SG4 run on TiGaAl [I4_1/amd] finished: enthalpy of formation = -0.49 eV/atom
optPBE-vdW run on K2CdGeSe4 (001) surface [I-42m], 16.9 Å slab finished: valence band maximum below the vacuum level = 5.41 eV
HSE06 hybrid DFT run on Co4NiCu [R3], neutral Vac_Cu center, 24-atom supercell, elemental reference states (remark: doubtful: it includes the strain energy of another functional's geometry) finished: formation enthalpy = 0.58 eV
rev-vdW-DF2 run on Ta4Mo5 [I4/mmm], (110) surface, 20.3 Å film finished: electronic density of states near the Fermi level (within about 0.2 eV) = 0.689 states/eV per atom
r2SCAN meta-GGA run on TaAlCo2Cu2 [Imm2] finished: enthalpy of formation = -0.03 eV/atom
DFT-LDA run on Zr2MoCu (110) surface [P4/mmm], 9.4 Å slab finished: electronic density of states near the Fermi level (within about 0.2 eV) = 1.042 states/eV per atom
vdW-DF2 run on monoclinic Pt3Si (010) surface, 11.7 Å slab finished: work function Φ = 5.57 eV
SevenNet-l3i5 (machine-learned potential) run on Li2NiCu9 [P-3m1] finished: shear modulus (VRH average) = 40.69 GPa, modulus of elasticity (Hill average) = 109.4 GPa, ΔH_mix relative to LiCu3 (Pm-3m) and NiCu3 (Pm-3m) = -9.589 meV/atom, Poisson's ratio (Hill) = 0.345, longitudinal acoustic velocity (polycrystalline average) = 4.742 km s⁻¹, S-wave velocity of the polycrystalline material = 2.309 km s⁻¹
r2SCAN meta-GGA run on Ga2Si2O7 (110) surface [C2/m], 9.7 Å slab finished: valence band maximum below the vacuum level = 8.25 eV
r2SCAN meta-GGA run on TaWC2 [P-6m2], (11-20) surface, 4.4 Å film finished: ⟨dNN⟩ = 2.087 angstrom, vertical distance between the film's topmost and bottommost nuclei = 2.817 angstrom, smallest interatomic separation = 2.030 angstrom
DFT-LDA run on chalcopyrite CdSnAs2 finished: computed electronic gap between occupied and empty levels = 0.015 eV
PET-MAD-S 1.6 (machine-learned potential) run on BaAsF (100) surface [Cmcm], 8.9 Å slab finished: surface energy σ = 0.71 J/m²